Simulation summary

HfSnS2Se2 (space group P-3m1) / PET-MAD-S 1.6+D3(BJ) (machine-learned potential) / volume: 24.1 Å³/atom